First-principles data

SiOCH, modeled as methylated amorphous SiO2 with 2.8 Si-CH3 and 1.4 OH per nm², reaction O-H* + SiH3Me → O-SiH2Me* + H2 (SiH3Me = methylsilane), surface cell area 1.45 nm² by rev-vdW-DF2//r²SCAN+rVV10 (remark: r2SCAN+rVV10 missed its lab check on barriers; one patch of a glass that a learned potential made; the slab may have a lower form) -> ΔE‡ (from the adsorbed state) 1.63 eV, apparent activation energy relative to the separated reactants 1.22 eV
Si(100)-(2×1) with two Cl per dimer, one on each dimer atom, reaction Cl* + SiMe3(NMe2) → NMe2* + SiMe3Cl (SiMe3(NMe2) = (dimethylamino)trimethylsilane), surface cell area 1.18 nm² by HSE06-D3(BJ)//r²SCAN+rVV10 (remark: r2SCAN+rVV10 missed its lab check on barriers; a higher saddle may lie on the way) -> ΔE‡ (from the adsorbed state) 1.85 eV, apparent activation energy relative to the separated reactants 1.36 eV
Si0.5Ge0.5(100)-(2×1), with one F on each dimer atom, etch step (*Ge)(*GeF)(*Si)SiF + HF(g) → (*Ge)(*Si)SiF2 + *GeHF (HF breaking the Si-Ge dimer bond), initial bond lengths at one Si site: Si–F 1.59 Å, Si–Si 2.36 Å, Si–Ge 2.39 and 2.47 Å, cell area 1.22 nm² by rev-vdW-DF2//r²SCAN+rVV10 (remark: r2SCAN+rVV10 missed its lab check on barriers; one random arrangement of the alloy) -> ΔE‡ relative to the adsorbed state 1.20 eV, E_TS relative to the separated reactants 0.81 eV, reverse activation energy 2.34 eV